{"formula": "MgTi3Ru4", "sg": "R-3m, #166", "xc": "r2SCAN", "near-Fermi-level density of states (DOS, window half-width ≈ 0.2 eV) [states/eV per atom]": 0.641, "polycrystalline shear modulus in the Voigt-Reuss-Hill approximation [GPa]": 89.43, "VRH Young's modulus [GPa]": 234.0, "C11 [GPa]": 319.6, "C12 [GPa]": 138.5, "C13 [GPa]": 154.0}
{"formula": "TaGe", "sg": "Fm-3m, #225", "xc": "HSE06", "near-Fermi-level density of states (DOS, window half-width ≈ 0.2 eV) [states/eV per atom]": 0.497, "mean Fermi speed [10⁵ m/s]": 7.181, "polycrystalline shear modulus in the Voigt-Reuss-Hill approximation [GPa]": 75.23, "VRH Young's modulus [GPa]": 196.5, "C11 [GPa]": 407.6, "C12 [GPa]": 49.03}
{"formula": "Pt3Ag7", "sg": "C2/m", "case": "+1.5% biaxial strain in the (001) plane, other dimensions held", "xc": "r2SCAN", "near-Fermi-level density of states (DOS, window half-width ≈ 0.2 eV) [states/eV per atom]": 0.325, "energy difference ΔE with respect to the unstrained lattice [meV atom⁻¹]": 6.853, "direction-averaged in-plane stress σ_ip (positive for tension) [GPa]": 4.291}
{"formula": "CdPt5Pd2", "sg": "I4/mmm, #139", "xc": "r2SCAN", "near-Fermi-level density of states (DOS, window half-width ≈ 0.2 eV) [states/eV per atom]": 1.113}
{"formula": "AuPd4Sb", "sg": "R-3m, #166", "xc": "optB88-vdW", "near-Fermi-level density of states (DOS, window half-width ≈ 0.2 eV) [states/eV per atom]": 0.400}
{"formula": "IrPtAg2Al4", "sg": "P4mm", "xc": "LDA", "near-Fermi-level density of states (DOS, window half-width ≈ 0.2 eV) [states/eV per atom]": 0.317}
{"formula": "V6CrGe", "sg": "Pm-3, #200", "case": "at 3 GPa", "xc": "r2SCAN", "near-Fermi-level density of states (DOS, window half-width ≈ 0.2 eV) [states/eV per atom]": 0.766}
{"formula": "W2AlC", "sg": "P63/mmc, #194", "case": "+3.38% shear strain between [11-20] and [0001]", "xc": "r2SCAN", "near-Fermi-level density of states (DOS, window half-width ≈ 0.2 eV) [states/eV per atom]": 0.619, "energy difference ΔE with respect to the unstrained lattice [meV atom⁻¹]": 6.647, "shear stress component [GPa]": 4.640}